According to the study of doping limits (r2SCAN+rVV10, against HSE06's band edges), chalcopyrite LiAlTe2 has a p-type doping limit above the valence-band top of 0.29 eV and a n-type doping limit below the conduction-band bottom of 0.87 eV. At the r2SCAN+rVV10 level, the (0001) facet of YCuTe2 [P3m1] (remark: may be polar) shows a surface energy of 0.41 J/m². According to r2SCAN meta-GGA, the (0 0 1) facet of AuHf30SbC15Br29 [Cm] has a surface energy of 0.03 J/m². According to r2SCAN meta-GGA, ScGaS2 [R-3m] has a density of 3.54 g/cm³ and a cohesive energy of 4.60 eV/atom. At the r2SCAN meta-GGA level, CaPt2Al2 [I4/mmm] shows a density of 8.63 g/cm³, an energy above competing phases of 148 meV/atom, a cohesive energy of 5.09 eV/atom and a states at Fermi level of 0.38 per eV per atom. According to r2SCAN meta-GGA, Mg17Ga12 [I-43m] has a net magnetic moment of 0.00 μB per atom. At the r2SCAN meta-GGA level, K2Zn2ZrS5 [C2/m] (elements: metals) shows an energy of the cheapest swap of two unlike atoms of 1.17 eV. According to HSE06 hybrid DFT, Sr9Pb3Ir8O36 [R32] (remark: the magnetic order is undecided) has a net magnetic moment of 0.00 μB per atom. According to HSE06 hybrid DFT, Ba2GaTaO6 [Fm-3m] has a computed band gap of 5.58 eV. According to the study of a defect (r2SCAN, against HSE06's band edges, with one trapped carrier's self-interaction removed), the Li(Zn) defect in CuZn10Ga3Al4TaV5N24 [P1] has a defect's formation energy in mid-gap, under the growth that favours it of 0.55 eV. According to r2SCAN+rVV10, the V(O)^0 defect in Ca3Y3ScAl6Sn3O24 [R-3c] (O-rich) has a formation energy of 5.64 eV. At the r2SCAN meta-GGA level, AgAu2Al3O6 [C2/m] shows a formation energy of -2.13 eV per atom. At the HSE06 hybrid DFT level, Ba2CaB2N4 [Cmmm] shows a computed least direct gap of 3.32 eV and a computed band gap with spin-orbit coupling of 2.80 eV. At the r2SCAN meta-GGA level, LiCuAl2S4 [Pmn2_1] shows a net magnetic moment of 0.00 μB per atom. At the r2SCAN+rVV10 level, BaLaBiBeS5 [P2_12_12_1] shows a formation energy of -1.68 eV per atom. According to r2SCAN+rVV10, the (1 1 2) facet of Cs2GeCl4 [Pnma] has a surface energy of 0.26 J/m². According to r2SCAN meta-GGA, Mo13Sb2 [I4/mmm] has a bulk modulus of 131 GPa. At the r2SCAN meta-GGA level, the (1 0 0) facet of HfSn2O6 [Pmma] shows a surface energy of 1.25 J/m². At the r2SCAN meta-GGA level, Sr3LaAl8 [R3m] shows a density of 3.69 g/cm³, an energy above competing phases of 14 meV/atom, a cohesive energy of 3.52 eV/atom and a states at Fermi level of 0.40 per eV per atom. At the r2SCAN+rVV10 level, KBa2BiI2 [P-3m1] shows a computed band gap of 1.36 eV. At the r2SCAN meta-GGA level, ThFe5 [P6/mmm] shows a shear modulus of 59 GPa and a Young's modulus of 153 GPa. At the r2SCAN meta-GGA level, NiRh3O8 [Fmmm] shows a volume of 10.0 Å³ per atom. At the r2SCAN meta-GGA level, W5Re24 [I-43m] shows a density of 20.37 g/cm³, an energy above competing phases of -18 meV/atom, a cohesive energy of 7.63 eV/atom and a states at Fermi level of 0.83 per eV per atom. According to r2SCAN meta-GGA, Lu5CdSc5SiO18 [Pc] has a bulk modulus of 168 GPa. At the r2SCAN meta-GGA level, Zn3Ga24N27H2 [R3m] shows a volume of 11.2 Å³ per atom. According to r2SCAN+rVV10, NaBiS2 [C2/m] has a density of 5.30 g/cm³, an energy above competing phases of 12 meV/atom and a cohesive energy of 3.34 eV/atom. According to r2SCAN+U, NiSbAsO4 [Pmc2_1] has a volume of 14.4 Å³ per atom. At the r2SCAN+D4 level, Zr3Bi2P2 [R-3m] shows a bulk modulus of 49 GPa. According to r2SCAN meta-GGA, Dy2Ge2O7 [Fd-3m] has a volume of 11.1 Å³ per atom. At the r2SCAN meta-GGA level, MoO3 [P2_1] shows a density of 4.10 g/cm³, an energy above competing phases of 15 meV/atom and a cohesive energy of 5.59 eV/atom. Measurements on MoO3 (molybdite, orthorhombic, Pnma) find a density of 4.692 g/cm³ (294 K). Measurements on MoO3 (rhombic, Pnma) find a cohesive energy of 5.5367 eV per atom (0 K). According to r2SCAN meta-GGA, the V(O)^0 defect in KAlO(TeO3) [Cmc2_1] (O-rich) has a formation energy of 2.76 eV. At the r2SCAN+rVV10 level, Bi3ScS6 [R-3] shows a net magnetic moment of 0.00 μB per atom.